Computed values

PbCu₃InS₄ (Ama2)
functional: vdW-DF2
threshold energy for strong absorption (10 per micrometer): 1.561 eV
589 nm reflectivity: 37.65 %
n(589 nm): 3.617
k (589 nm): 1.373
n(193 nm): 1.699
k (193 nm): 2.070

LaHfSbO₆ (P312), +0.5% biaxial strain parallel to (112̄0)
functional: MS1
threshold energy for strong absorption (10 per micrometer): 4.727 eV
589 nm reflectivity: 11.39 %
n(589 nm): 2.019
k (589 nm): 0.000
n(193 nm): 2.428
k (193 nm): 0.451

H₆VO₃F₃ (R3m)
functional: GGA-PBEsol
threshold energy for strong absorption (10 per micrometer): 4.943 eV
589 nm reflectivity: 5.430 %
n(589 nm): 1.608
k (589 nm): 0.000
n(193 nm): 1.679
k (193 nm): 0.161

Sr₄TaNbN₂O₆ (Amm2)
functional: TASK
threshold energy for strong absorption (10 per micrometer): 3.838 eV
589 nm reflectivity: 14.27 %
n(589 nm): 2.186
k (589 nm): 0.222
n(193 nm): 1.770
k (193 nm): 0.866

CaAu2Se4 (I41/a), at 1 GPa
functional: GGA-PBEsol
threshold energy for strong absorption (10 per micrometer): 1.192 eV
589 nm reflectivity: 43.86 %
n(589 nm): 3.704
k (589 nm): 2.065
n(193 nm): 1.605
k (193 nm): 1.877

Li₃AgLu₄Te₈ (P3̄m1)
functional: r²SCANh
threshold energy for strong absorption (10 per micrometer): 2.654 eV
589 nm reflectivity: 27.91 %
n(589 nm): 3.239
k (589 nm): 0.061
n(193 nm): 2.216
k (193 nm): 2.339

Mn₂CrGaO₆ (R3)
functional: r2SCAN meta-GGA
threshold energy for strong absorption (10 per micrometer): 0.633 eV
589 nm reflectivity: 16.97 %
n(589 nm): 2.401
k (589 nm): 0.010
n(193 nm): 1.968
k (193 nm): 1.325

MgGa₂HfO₆ (R3)
functional: r2SCAN meta-GGA
threshold energy for strong absorption (10 per micrometer): 5.261 eV
589 nm reflectivity: 11.06 %
n(589 nm): 1.996
k (589 nm): 0.000
n(193 nm): 2.543
k (193 nm): 0.543

InGa4AlP6 (Pmm2)
functional: GGA-PBEsol
threshold energy for strong absorption (10 per micrometer): 2.432 eV
589 nm reflectivity: 35.71 %
n(589 nm): 3.961
k (589 nm): 0.180
n(193 nm): 1.203
k (193 nm): 2.834

RbAlS₂ (Immm)
functional: r2SCAN meta-GGA
threshold energy for strong absorption (10 per micrometer): 4.968 eV
589 nm reflectivity: 10.70 %
n(589 nm): 1.972
k (589 nm): 0.000
n(193 nm): 2.634
k (193 nm): 1.233

NaGaTe₂ (P4̄m2), under biaxial strain of +1% in the (001) plane, other dimensions fixed
functional: HLE17
threshold energy for strong absorption (10 per micrometer): 2.661 eV
589 nm reflectivity: 21.59 %
n(589 nm): 2.728
k (589 nm): 0.141
n(193 nm): 2.230
k (193 nm): 1.566

Ge₂SSeTe₂ (P2), at the lattice parameters of Sn₂SSeTe₂
functional: GGA-PBEsol
threshold energy for strong absorption (10 per micrometer): 0.875 eV
589 nm reflectivity: 44.85 %
n(589 nm): 2.496
k (589 nm): 2.425
n(193 nm): 1.419
k (193 nm): 1.732